First-principles data

## zincite (zinc monoxide), vacancy–Sn defect pair (VZn–SnZn), charge +1, spin 1/2, about C1 symmetry, nucleus: Zn with 4 O at 1.93 to 2.01 Å, 2.01 Å from the atom with the most spin
DD-PBE0 on HSE06 geometries results
remark: the isotropic part lacks core polarization
isotropic hyperfine coupling constant of ⁶⁷Zn: -17.2 MHz
b(⁶⁷Zn) (hyperfine convention A∥ = a + 2b): 2.19 MHz

## InGaZnO$_4$ (indium gallium zinc oxide) (P2/m), Zn–Zn defect pair (ZnGa–ZnGa), Ga and Zn ordered in rows, charge -1, spin 1/2, about Cs symmetry, nucleus: Zn with 4 O at 1.96 to 2.04 Å, part of the defect, 2.04 Å from the atom with the most spin, mean of 2 alike
PBEsol on HSE06 geometries results
remark: the isotropic part lacks core polarization
isotropic hyperfine coupling constant of ⁶⁷Zn: -11.7 MHz
b(⁶⁷Zn) (hyperfine convention A∥ = a + 2b): -1.15 MHz